With WC, we obtain for Mg4Zn3O7 (R3m) a calculated smallest valence-to-conduction band gap at the same k-point of 2.340 eV.